First-principles data

Task: estimate the PBE+U result for Mn3FeP4O16 (space group Pm).
Answer: highest spin magnetic moment among all atomic sites 4.340 μ_B

Task: estimate the PBE+U result for KNiW2O8 (space group P-3m1).
Answer: highest spin magnetic moment among all atomic sites 1.750 μ_B

Task: estimate the GGA-PBEsol result for cubic perovskite potassium trifluoronickelate (remark: not the ground state).
Answer: highest spin magnetic moment among all atomic sites 1.725 μ_B
Measurements on it find an ordered moment of 2.2 μB (cubic, for Ni, 4.2 K).

Q: What does GGA-PBE give for LaNi9Ge4 (space group I4/mcm)?
A: The highest spin magnetic moment among all atomic sites is 0.000 μ_B.